DFT results

antipolar orthorhombic (Pbca) ZrO2 with Ga on 12.5% of the cation sites and compensating vacancies on 3.12% of the O sites, clamped to the polar phase's (111) plane at -2% biaxial strain, in its own lowest orientation, one quasi-random Zr28Ga4O62 cell by r2SCAN+rVV10 (remark: not checked against measurements; the monoclinic phase is strongly distorted) => energy relative to the monoclinic film 4.5 meV per formula unit